Calculated properties

HISS predicts that a vacant O site near the interface of (001)-oriented monoclinic HfO$_2$ on amorphous SiO$_2$ (1.5 Å into monoclinic HfO$_2$ from interface 1, site bonded to 3 Hf) (remark: one site in one model; the same calculation in HSE06 missed its lab check) has a height of the +2/+1 charge-state transition level above the valence band maximum of monoclinic HfO$_2$ of 3.93 eV, a height of the +1/0 charge-state transition level above the valence band maximum of monoclinic HfO$_2$ of 4.61 eV and a height of the 0/-1 charge-state transition level above the valence band maximum of monoclinic HfO$_2$ of 6.09 eV.